When CdMg2O3 (space group #9) is calculated with DFT-r2SCAN, the largest thickness-shear coupling k² is 14.2 %, the highest e31,f under substrate clamping is 0.84 C/m² and the highest piezoelectric harvester figure of merit is 11.0 GPa.

We ran r2SCAN+rVV10 and r2SCAN on defect chalcopyrite Ga2HgTe4 and found that its largest thickness-shear coupling k² is 0.8 %, its highest e31,f under substrate clamping is 0.17 C/m² and its highest piezoelectric harvester figure of merit is 0.22 GPa.

We ran DFT-r2SCAN on AgYSe2 (space group #113) and found that its largest thickness-shear coupling k² is 0.8 %, its highest e31,f under substrate clamping is 0.45 C/m² and its highest piezoelectric harvester figure of merit is 1.4 GPa.

We ran DFT-r2SCAN on Zn3P2S8 (space group P-4n2) and found that its largest thickness-shear coupling k² is 0.0 %, its highest e31,f under substrate clamping is 0.00 C/m² and its highest piezoelectric harvester figure of merit is 0 GPa.

We ran DFT-r2SCAN on w-BN (space group #186) and found that its largest thickness-shear coupling k² is 1.5 %, its highest e31,f under substrate clamping is 0.73 C/m² and its highest piezoelectric harvester figure of merit is 8.9 GPa.

We ran r2SCAN and HSE06 on CuBaTeO6 (space group #149) and found that its largest thickness-shear coupling k² is 4.2 %, its highest e31,f under substrate clamping is 0.71 C/m² and its highest piezoelectric harvester figure of merit is 3.8 GPa.

When BaTeF6 (space group #43) is calculated with DFT-r2SCAN, the largest thickness-shear coupling k² is 5.7 %, the highest e31,f under substrate clamping is 0.31 C/m² and the highest piezoelectric harvester figure of merit is 1.3 GPa.

When Zn2CaTeO6 (space group #146) is calculated with DFT-r2SCAN, the largest thickness-shear coupling k² is 10.1 %, the highest e31,f under substrate clamping is 1.15 C/m² and the highest piezoelectric harvester figure of merit is 12.1 GPa.

We ran DFT-r2SCAN on SrSiO3 (space group #19) and found that its largest thickness-shear coupling k² is 0.6 %, its highest e31,f under substrate clamping is 0.18 C/m² and its highest piezoelectric harvester figure of merit is 0.38 GPa.

We ran DFT-r2SCAN on Si2BP (space group #122) and found that its largest thickness-shear coupling k² is 0.3 %, its highest e31,f under substrate clamping is 0.22 C/m² and its highest piezoelectric harvester figure of merit is 0.5 GPa.

When MoSnO4 (space group #109) is calculated with r2SCAN+U and HSE06, the largest thickness-shear coupling k² is 1.5 %, the highest e31,f under substrate clamping is 0.65 C/m² and the highest piezoelectric harvester figure of merit is 2.6 GPa.

We ran DFT-r2SCAN on Ta4Ir5Sb5 (space group I-4) and found that its largest thickness-shear coupling k² is 0.8 %, its highest e31,f under substrate clamping is 0.40 C/m² and its highest piezoelectric harvester figure of merit is 0.82 GPa.